{"formula": "trigonal AuCuSn2", "sg": "P-3m1, #164", "case": "(10-10) plane strained biaxially by -1.5%", "xc": "revPBE+D3(BJ)", "calculated E_gap [eV]": 0.00}
{"formula": "monoclinic Ni3Sn4", "sg": "C2/m, #12", "case": "(010) plane strained biaxially by -0.8%", "xc": "DFT (PBE)", "average DOS within approximately ±0.2 eV of the Fermi level [states/eV per atom]": 0.458, "energy relative to the unstrained structure [meV/atom]": 1.082, "average in-plane stress (tensile positive) [GPa]": -1.222}
{"formula": "GeSi2O6", "sg": "C222", "case": "at 2 GPa", "xc": "DFT (PBE)", "remark": "doubtful", "shortest Ge nearest-neighbour distance [Å]": 1.738, "longest Ge bond length in the first coordination shell [Å]": 1.738}
{"formula": "rhombohedral sodium indate", "sg": "R-3m, #166", "case": "uniaxial [11-20] strain of -1%", "xc": "MACE-MPA-0 (machine-learned potential)", "energy relative to the unstrained structure [meV/atom]": 0.691, "applied uniaxial stress (σ > 0 for tension) [GPa]": -1.726}
{"formula": "Ta3NbC2", "sg": "P21/m", "xc": "r2SCAN meta-GGA", "average DOS within approximately ±0.4 eV of the Fermi level [states/eV per atom]": 0.275, "relative energy vs. P2/m ordering [meV/atom]": -0.153}
{"formula": "tetragonal Sr2ZrRuO6", "sg": "P4/mcc, #124", "xc": "DFT (PBE)", "net magnetization [μB per atom]": 0.20}
{"formula": "hexagonal tungsten dinitride", "sg": "P-6m2, #187", "case": "uniaxial [1-100] strain of -1%", "xc": "DFT (PBEsol)", "static dielectric constant κ": 13.7}
{"formula": "Ga2AlB2N5", "sg": "Imm2", "case": "-3.6% biaxial strain in the (001) plane", "xc": "rVV10", "remark": "without LO-TO splitting", "highest phonon wavenumber at q = 0 (without LO–TO splitting) [cm^-1]": 1018}
{"formula": "orthorhombic CdVO3", "sg": "Cmcm, #63", "case": "initial space group Cmc21", "xc": "r2SCAN meta-GGA", "E_form [eV/atom]": -2.12}
{"formula": "tetragonal W3ZrGeSi7", "sg": "I4mm, #107", "case": "lattice fixed to that of W3MoGeSi7", "xc": "DFT (PBE)", "average DOS within approximately ±0.4 eV of the Fermi level [states/eV per atom]": 0.257}
{"formula": "orthorhombic BaCu3O4", "sg": "Cmmm, #65", "case": "(001) plane strained biaxially by +2%", "xc": "DFT-LDA", "remark": "doubtful", "energy relative to the unstrained structure [meV/atom]": 12.68}
{"formula": "GaInO3", "sg": "R-3", "xc": "DFT (PBEsol)", "remark": "without LO-TO splitting", "highest phonon wavenumber at q = 0 (without LO–TO splitting) [cm^-1]": 633}
{"formula": "tetragonal CuSn2ZnO4", "sg": "P4/nmm, #129", "xc": "optB86b-vdW", "calculated E_gap [eV]": 0.00}
{"formula": "rhombohedral scandium aluminate", "sg": "R32, #155", "case": "R32 atomic arrangement with 88% mixed pairs", "xc": "DFT (PBE)", "CBM effective mass [m_e]": 1.14}
{"formula": "BiSbTe4", "sg": "C2/m", "xc": "DFT (PBE)", "average DOS within approximately ±0.4 eV of the Fermi level [states/eV per atom]": 0.620}
{"formula": "hexagonal HfSiC2", "sg": "P63mc, #186", "xc": "r2SCAN meta-GGA", "m_h* (harmonic average over directions) [m_e]": 0.473}
{"formula": "wurtzite cadmium oxide", "case": "(11-20) plane strained biaxially by +2%", "xc": "DFT (PBE)", "lowest q = 0 optical phonon frequency ν_opt (minus sign if imaginary) [cm^-1]": 57.84}
{"formula": "orthorhombic Sc3InN4", "sg": "Cmmm, #65", "case": "uniaxial [001] strain of -2%", "xc": "DFT-LDA", "CBM effective mass [m_e]": 0.27}
{"formula": "tetragonal CaPbTi2O6", "sg": "P4/mmm, #123", "xc": "DFT-LDA", "E_form [eV/atom]": -3.10}
{"formula": "tetragonal Hg6S5Se", "sg": "P-4m2, #115", "xc": "DFT (PBEsol)", "remark": "doubtful", "C44 [GPa]": 22.67, "isotropic Poisson ratio (VRH)": 0.387, "v_L (polycrystal) [km/s]": 3.179, "transverse acoustic velocity v_T in polycrystalline form [km/s]": 1.366, "elastic-constant Debye temperature T_D [K]": 155.3}
{"formula": "rhombohedral Co3PtNi3", "sg": "R3m, #160", "case": "uniaxial [0001] strain of +2%", "xc": "revPBE", "average DOS within approximately ±0.2 eV of the Fermi level [states/eV per atom]": 1.235, "spin polarization near E_F [%]": -73.86, "largest atomic spin magnetic moment [μ_B]": 1.722}
{"formula": "cubic cesium lead bromide", "sg": "Pm-3m, #221", "xc": "HSE06@PBE", "calculated E_gap [eV]": 1.98}
{"formula": "LiFeO2", "sg": "C2/m", "experimental value": "LiFeO2 (cubic, Fm-3m): density = 4.368 g/cm³ (single crystal)", "xc": "DFT (PBEsol)", "ρ_calc [g/cm3]": 4.641, "nearest-neighbor distance averaged over all atoms [Å]": 1.936, "cell parameter a [Å]": 5.269, "b lattice parameter [Å]": 2.731, "c lattice constant [Å]": 5.143, "angle β between the conventional lattice vectors a and c [°]": 113.6}
{"formula": "orthorhombic BaSrHfSnO6", "sg": "Pmmm, #47", "case": "uniaxial [010] strain of +0.8%", "xc": "r2SCAN+SOC", "remark": "doubtful", "m_h* (harmonic average over directions) [m_e]": 1.216}